First-principles data

compound & space group & method & bulk modulus B_0 [GPa] \\
\hline
CaBeSe2 & Cm & PBEsol & 46 \\
Ta4Nb4NiPd3 & I4mm & r2SCAN & 202 \\
ScInTe3 & P21/m & PET-MAD-S 1.6+D3(BJ) (machine-learned potential) & 28 \\
La2Si2Te & R-3m & HSE06 & 68 \\